First-principles data

When C9H7NO2 (space group No. 4) is calculated with r²SCAN+rVV10, the carbon 2p occupation number per atom is 2.7, the mean energy of the filled carbon 2p states measured from the valence band edge is -4.57 eV, the hydrogen 1s occupation number per atom is 0.7, the mean energy of the filled hydrogen 1s states measured from the valence band edge is -4.97 eV, the oxygen 2p occupation number per atom is 4.6 and the mean energy of the filled oxygen 2p states measured from the valence band edge is -3.07 eV.
We ran r²SCAN on Nd2Ni5B4 (space group C2/m) and found that its neodymium 5d occupation number per atom is 2.2, its Nd 5d-band center vs. E_F (occupied states) is -2.86 eV, its nickel 3d occupation number per atom is 8.8, its Ni 3d-band center vs. E_F (occupied states) is -2.26 eV, its boron 2p occupation number per atom is 2.7 and its B 2p-band center vs. E_F (occupied states) is -4.38 eV.
We ran r²SCAN+rVV10 on Rb4La3NpSe8 (space group R-3m) and found that its neptunium 5f occupation number per atom is 4.2, its mean energy of the filled neptunium 5f states measured from the valence band edge is -0.37 eV, its selenium 4p occupation number per atom is 4.8 and its mean energy of the filled selenium 4p states measured from the valence band edge is -2.29 eV.
When Cs2Ga2P2S9 (space group No. 31) is calculated with r²SCAN+rVV10, the cesium 5p occupation number per atom is 6.0, the mean energy of the filled cesium 5p states measured from the valence band edge is -7.12 eV, the gallium 4s occupation number per atom is 0.9, the mean energy of the filled gallium 4s states measured from the valence band edge is -7.39 eV, the gallium 4p occupation number per atom is 1.7 and the phosphorus 3p occupation number per atom is 2.8.
We ran r²SCAN on MgMnRh2C (space group P4/mmm) and found that its manganese 3d occupation number per atom is 5.6, its Mn 3d-band center vs. E_F (occupied states) is -2.91 eV, its rhodium 4d occupation number per atom is 8.2, its Rh 4d-band center vs. E_F (occupied states) is -3.04 eV, its carbon 2p occupation number per atom is 3.3 and its C 2p-band center vs. E_F (occupied states) is -5.63 eV.
When rhombohedral CsPbF3 is calculated with r²SCAN, the cesium 5p occupation number per atom is 5.9, the mean energy of the filled cesium 5p states measured from the valence band edge is -7.14 eV, the lead 6s occupation number per atom is 1.8, the mean energy of the filled lead 6s states measured from the valence band edge is -5.31 eV, the lead 6p occupation number per atom is 0.7 and the mean energy of the filled lead 6p states measured from the valence band edge is -3.94 eV.
We ran r²SCAN on Na3OsN2 (space group No. 14) and found that its osmium 5d occupation number per atom is 6.2, its mean energy of the filled osmium 5d states measured from the valence band edge is -3.67 eV, its nitrogen 2p occupation number per atom is 4.2 and its mean energy of the filled nitrogen 2p states measured from the valence band edge is -4.18 eV.
When Ac2PbAt2 (space group No. 166) is calculated with r²SCAN+rVV10, the lead 6p occupation number per atom is 3.2, the mean energy of the filled lead 6p states measured from the valence band edge is -0.72 eV, the astatine 6p occupation number per atom is 5.2 and the mean energy of the filled astatine 6p states measured from the valence band edge is -3.21 eV.
When C13H10BrNO2 (space group No. 2) is calculated with r²SCAN+rVV10, the nitrogen 2p occupation number per atom is 3.5, the mean energy of the filled nitrogen 2p states measured from the valence band edge is -4.58 eV, the bromine 4p occupation number per atom is 5.0 and the mean energy of the filled bromine 4p states measured from the valence band edge is -2.97 eV.
When CsSrPS4 (space group No. 11) is calculated with r²SCAN+rVV10, the cesium 5p occupation number per atom is 6.0, the mean energy of the filled cesium 5p states measured from the valence band edge is -7.49 eV, the phosphorus 3p occupation number per atom is 2.8, the sulfur 3p occupation number per atom is 4.9 and the mean energy of the filled sulfur 3p states measured from the valence band edge is -1.93 eV.
We ran r²SCAN+rVV10 on Tl2ThPuSe4 (space group P2/m) and found that its thallium 6s occupation number per atom is 1.9, its Tl 6s-band center vs. E_F (occupied states) is -6.19 eV, its thallium 6p occupation number per atom is 0.9, its thorium 6d occupation number per atom is 2.3, its thorium 5f occupation number per atom is 0.6 and its Th 5f-band center vs. E_F (occupied states) is -3.08 eV.
When C15H15AsMoO3Si (space group No. 2) is calculated with r²SCAN+rVV10, the molybdenum 4d occupation number per atom is 5.2, the mean energy of the filled molybdenum 4d states measured from the valence band edge is -1.88 eV, the hydrogen 1s occupation number per atom is 0.6, the mean energy of the filled hydrogen 1s states measured from the valence band edge is -5.22 eV, the silicon 3p occupation number per atom is 1.5 and the mean energy of the filled silicon 3p states measured from the valence band edge is -3.15 eV.
We ran r²SCAN+rVV10 on C13H8BrNOS (space group No. 4) and found that its carbon 2p occupation number per atom is 2.8, its mean energy of the filled carbon 2p states measured from the valence band edge is -4.84 eV, its hydrogen 1s occupation number per atom is 0.7, its mean energy of the filled hydrogen 1s states measured from the valence band edge is -5.86 eV, its oxygen 2p occupation number per atom is 4.8 and its mean energy of the filled oxygen 2p states measured from the valence band edge is -3.04 eV.
We ran r²SCAN on LaNiC2 (space group Amm2) and found that its carbon 2p occupation number per atom is 3.2 and its C 2p-band center vs. E_F (occupied states) is -5.20 eV.
When ScRuCu4 (space group F-43m) is calculated with r²SCAN, the scandium 3d occupation number per atom is 1.8, the Sc 3d-band center vs. E_F (occupied states) is -2.48 eV, the ruthenium 4d occupation number per atom is 7.7, the Ru 4d-band center vs. E_F (occupied states) is -1.57 eV, the copper 3d occupation number per atom is 9.7 and the Cu 3d-band center vs. E_F (occupied states) is -3.32 eV.
We ran r²SCAN+U on Sr3PbNiO6 (space group No. 167) and found that its lead 6s occupation number per atom is 1.0, its mean energy of the filled lead 6s states measured from the valence band edge is -7.37 eV, its lead 6p occupation number per atom is 1.0, its mean energy of the filled lead 6p states measured from the valence band edge is -3.48 eV, its nickel 3d occupation number per atom is 8.2 and its mean energy of the filled nickel 3d states measured from the valence band edge is -2.62 eV.